First-principles data

Calculations on the (100) surface of Sc5Hf2Ta3Os10 in I4/mmm with GGA-PBEsol yield an E_vac − EF of 4.48 eV.

Calculations on the (010) surface of NiIrP6 in C2/m with r²SCAN yield an E_vac − EF of 5.24 eV.

Calculations on the (131) Ti5NbC6 surface in C2/m, no. 12 with r²SCAN yield an E_vac − EF of 4.19 eV.

Calculations on the (0001) Sc6In2N5 surface in P63/mmc, no. 194 with r2SCAN+rVV10 yield an E_vac − EF of 4.37 eV.

Calculations on the (20-21) Ta3IrAl2 surface in P6/mmm, no. 191 with r²SCAN yield an E_vac − EF of 4.51 eV.

Calculations on the (151) surface of Pd5Au4In in Cmmm with r²SCAN yield an E_vac − EF of 5.04 eV.

Calculations on the (201) Ta3AlSi5 surface in C2, no. 5 with GGA-PBEsol yield an E_vac − EF of 4.42 eV.

With r2SCAN+rVV10, we obtain for the (110) LaWB4 surface in Cmmm, no. 65 an E_vac − EF of 3.48 eV.